DFT results

| formula | space group | case | theory | remark | energy relative to the unstrained structure [meV per atom] | mean in-plane normal stress in the tension-positive convention [GPa] |
|---|---|---|---|---|---|---|
| alpha-Si3N4 | P31c | (0001)-plane biaxial strain: -2.25% | MACE-MPA-0 (machine-learned potential) | - | 15.88 | -10.69 |
| MoCr2Si6 | C222 | (001)-plane biaxial strain: -2.4% | PET-OMAD-S+D3(BJ) (machine-learned potential) | - | 20.68 | -12.46 |
| rhombohedral GeSe | R3m | +1% biaxial strain in the (0001) plane | PBE | - | 1.377 | 0.937 |
| ordered W0.5Mo0.5S2 | P-3m1 | (0001)-plane biaxial strain: -0.5% | GFN1-xTB (tight binding) | doubtful: it relaxed to a cell whose proportions differ from the given one's by over 8% | 0.580 | -1.085 |